Calculated properties

When the (100) surface of SnO(SO4) in C2/c, #15 (outermost layer O, subsurface O and SnOS) is calculated with r2SCAN, the offset of occupied surface levels above the VB edge is 0.14 eV, the depth of empty surface states below the conduction band minimum is 0.50 eV and the tensile surface stress τ averaged over in-plane directions is 0.9 N/m.
We ran r2SCAN on La2Cu2O5(110) in Pbam, #55 (outermost layer half a layer of O, subsurface La) and found that its offset of occupied surface levels above the VB edge is 0.14 eV, its depth of empty surface states below the conduction band minimum is 0.43 eV and its tensile surface stress τ averaged over in-plane directions is -0.9 N/m.
When rhombohedral AlF3(10-10) (outermost layer F, subsurface AlF) is calculated with r2SCAN, the offset of occupied surface levels above the VB edge is 1.64 eV, the depth of empty surface states below the conduction band minimum is 0.16 eV and the tensile surface stress τ averaged over in-plane directions is -0.5 N/m.
When the (010) surface of wurtzite-derived Mg2SbN3 in Cmc21 (ending in Mg2SbN3 over Mg2SbN3) is calculated with r2SCAN, the offset of occupied surface levels above the VB edge is 0.24 eV, the depth of empty surface states below the conduction band minimum is 0.44 eV and the tensile surface stress τ averaged over in-plane directions is -1.0 N/m.
We ran r2SCAN on Sr3WO6(111) in C2/m, #12 (outermost layer O, subsurface O and O) and found that its offset of occupied surface levels above the VB edge is 0.55 eV and its tensile surface stress τ averaged over in-plane directions is -0.2 N/m.
When BaPtO3(11-20) in P63mc, #186 (outermost layer O, subsurface BaPtO) is calculated with r2SCAN, the offset of occupied surface levels above the VB edge is 0.62 eV and the tensile surface stress τ averaged over in-plane directions is -0.2 N/m.
We ran r2SCAN on BaSiF6(11-20) in R-3m, #166 (outermost layer 2 F, subsurface BaSiF2) and found that its offset of occupied surface levels above the VB edge is 0.14 eV, its depth of empty surface states below the conduction band minimum is 0.40 eV and its tensile surface stress τ averaged over in-plane directions is 0.7 N/m.
When ScCrS3(0001) in R-3, #148 (outermost layer Cr, subsurface 3 S) is calculated with r2SCAN, the offset of occupied surface levels above the VB edge is 0.27 eV and the tensile surface stress τ averaged over in-plane directions is 0.5 N/m.
We ran r²SCAN+U on 2H-AgFeO2(10-10) (outermost layer AgO2, subsurface 2 Fe) and found that its offset of occupied surface levels above the VB edge is 0.31 eV and its tensile surface stress τ averaged over in-plane directions is 1.1 N/m.
When Mg3MnH7(11-20) in P63/mmc, #194 (outermost layer half a layer of H, subsurface Mg3MnH3) is calculated with r2SCAN, the offset of occupied surface levels above the VB edge is 0.40 eV and the tensile surface stress τ averaged over in-plane directions is 0.5 N/m.
We ran r2SCAN on Cs3NpO4(OH)2·3H2O(11-1) in C2/c, #15 (outermost layer H, subsurface 2 Cs, CsO2, O, OH, 2 H, O3H, H, H and O2H) and found that its offset of occupied surface levels above the VB edge is 0.10 eV and its tensile surface stress τ averaged over in-plane directions is 0.3 N/m.
We ran r2SCAN on the (100) surface of Li3NbO4 in I-43m (ending in Li3O3 over NbO) and found that its offset of occupied surface levels above the VB edge is 0.41 eV and its tensile surface stress τ averaged over in-plane directions is 1.9 N/m.
We ran r2SCAN on Tm(SeO3)Cl(010) in Pnma, #62 (outermost layer O, subsurface TmSeOCl) (remark: 4f levels left out) and found that its offset of occupied surface levels above the VB edge is 0.23 eV and its tensile surface stress τ averaged over in-plane directions is 0.6 N/m.
We ran r2SCAN on YF3(10-11) in P-3c1, #165 (outermost layer F, subsurface half a layer of F, half a layer of F and Y) and found that its offset of occupied surface levels above the VB edge is 0.40 eV, its depth of empty surface states below the conduction band minimum is 0.33 eV and its tensile surface stress τ averaged over in-plane directions is 1.4 N/m.
We ran r2SCAN on LaPdSbO6(10-10) in P-31c, #163 (outermost layer half a layer of La2O4, subsurface PdSb) and found that its offset of occupied surface levels above the VB edge is 0.56 eV, its depth of empty surface states below the conduction band minimum is 0.73 eV and its tensile surface stress τ averaged over in-plane directions is -0.1 N/m.
We ran r²SCAN+U on CaMn2O4 marokite(010) (outermost layer half a layer of O, subsurface O) and found that its offset of occupied surface levels above the VB edge is 0.63 eV and its tensile surface stress τ averaged over in-plane directions is 0.0 N/m.
When C2H12F6N2O6P2U2(011) in P-1, #2 (outermost layer HF, subsurface H and O) is calculated with r²SCAN+rVV10, the offset of occupied surface levels above the VB edge is 0.12 eV and the tensile surface stress τ averaged over in-plane directions is -0.1 N/m.
We ran r²SCAN+rVV10 on the (010) surface of Ba2MgHfSe5 in Cmc21 (ending in half a plane of Se over Mg) and found that its offset of occupied surface levels above the VB edge is 1.07 eV and its tensile surface stress τ averaged over in-plane directions is 0.7 N/m.
We ran r²SCAN+U+rVV10 on MnMoTeO6(013) in P21212, #18 (outermost layer half a layer of O, subsurface half a layer of Te, O (out of MnO2), half a layer of O, Mo, half a layer of O, half a layer of O, half a layer of O, MnO (out of MnO2), half a layer of Te, MnO2, half a layer of O and Mo) and found that its offset of occupied surface levels above the VB edge is 0.21 eV, its depth of empty surface states below the conduction band minimum is 0.25 eV and its tensile surface stress τ averaged over in-plane directions is 0.3 N/m.
We ran r²SCAN+U on Ni2V2O7(001) in P21/c, #14 (outermost layer O (out of NiVO), subsurface half a layer of O, NiV (out of NiVO) and O) and found that its offset of occupied surface levels above the VB edge is 0.47 eV and its tensile surface stress τ averaged over in-plane directions is 0.6 N/m.
When the (011) surface of BaSe2O5 in P21/c (ending in half a plane of O over Se, O, O, Se, half a plane of O and O) is calculated with r2SCAN, the offset of occupied surface levels above the VB edge is 0.41 eV, the depth of empty surface states below the conduction band minimum is 0.12 eV and the tensile surface stress τ averaged over in-plane directions is 0.1 N/m.
When V2Te2O9(110) in Fdd2, #43 (outermost layer O, subsurface O, O, Te, VO, TeO, VO3 and 2 O) is calculated with r2SCAN, the offset of occupied surface levels above the VB edge is 0.64 eV and the tensile surface stress τ averaged over in-plane directions is 0.3 N/m.
We ran r2SCAN on Ca3C3Cl2(100) in Cmcm, #63 (outermost layer Ca3C3Cl2, subsurface Ca3C3Cl2) and found that its offset of occupied surface levels above the VB edge is 0.71 eV and its tensile surface stress τ averaged over in-plane directions is 0.3 N/m.
When wurtzite-kesterite Cu2ZnSiS4(010) (outermost layer CuZnS2, subsurface SiS) is calculated with r2SCAN, the offset of occupied surface levels above the VB edge is 0.11 eV and the tensile surface stress τ averaged over in-plane directions is 0.0 N/m.
We ran r²SCAN+rVV10 on Sr3BiP(001) in Pnma, #62 (outermost layer 2 Sr, subsurface Sr) and found that its offset of occupied surface levels above the VB edge is 0.12 eV and its tensile surface stress τ averaged over in-plane directions is 0.1 N/m.
When Ga7AlO12(001) in P-1, #2 (outermost layer O, subsurface 2 Ga, O and 2 O) is calculated with r2SCAN, the offset of occupied surface levels above the VB edge is 0.36 eV and the tensile surface stress τ averaged over in-plane directions is 0.1 N/m.
When Sr2CoTaO6(111) in Fm-3m, #225 (outermost layer half a layer of Co, subsurface SrO3) is calculated with r²SCAN+U, the offset of occupied surface levels above the VB edge is 0.11 eV, the depth of empty surface states below the conduction band minimum is 0.91 eV and the tensile surface stress τ averaged over in-plane directions is -2.2 N/m.
We ran r²SCAN+U on ScWO4(010) in Cmmm, #65 (outermost layer O, subsurface ScWO2) and found that its offset of occupied surface levels above the VB edge is 1.01 eV and its tensile surface stress τ averaged over in-plane directions is 1.4 N/m.
When Sr2ScAlSe5(100) in Cmc21, #36 (outermost layer Sr2ScAlSe5, subsurface Sr2ScAlSe5) is calculated with r²SCAN+rVV10, the offset of occupied surface levels above the VB edge is 0.17 eV and the tensile surface stress τ averaged over in-plane directions is 0.0 N/m.
When Mg2AsN3(010) in Cmc21, #36 (outermost layer N, subsurface Mg2As) is calculated with r2SCAN, the offset of occupied surface levels above the VB edge is 0.20 eV, the depth of empty surface states below the conduction band minimum is 0.71 eV and the tensile surface stress τ averaged over in-plane directions is -1.1 N/m.
When calcium ferrite-type CaAl2O4(001) in Pnma, #62 (outermost layer O, subsurface CaO) is calculated with r2SCAN, the offset of occupied surface levels above the VB edge is 1.19 eV, the depth of empty surface states below the conduction band minimum is 0.36 eV and the tensile surface stress τ averaged over in-plane directions is 2.0 N/m.
We ran r2SCAN on Ba3Ge2B6O16(011) in P-1, #2 (outermost layer O, subsurface O and B) and found that its offset of occupied surface levels above the VB edge is 0.24 eV and its tensile surface stress τ averaged over in-plane directions is 0.5 N/m.